Q: What does r2SCAN give for Zr$_{2}$NiIr$_{3}$Si$_{4}$ (space group P$\bar{4}$m2, No. 115)?
A: The ε$_{2}$^inter(3 eV) is 13 and the ε$_{2}$^inter(5 eV) is 9.2.

Q: What does r2SCAN give for MgIrPdGa (space group Pmmm, No. 47)?
A: The ε$_{2}$^inter(3 eV) is 9.8 and the ε$_{2}$^inter(5 eV) is 6.4.

Task: estimate the r2SCAN result for Ca$_{2}$Cu$_{5}$Al$_{12}$ (space group R$\bar{3}$m, No. 166).
Answer: ε$_{2}$^inter(0.5 eV) 93, ε$_{2}$^inter(0.75 eV) 86, ε$_{2}$^inter(1 eV) 65, ε$_{2}$^inter(1.25 eV) 48, ε$_{2}$^inter(1.5 eV) 43 and ε$_{2}$^inter(2 eV) 32

Q: What does r2SCAN give for DyMgAg (space group P$\bar{6}$2m, No. 189)?
A: The ε$_{2}$^inter(3 eV) is 7.8 and the ε$_{2}$^inter(5 eV) is 5.9.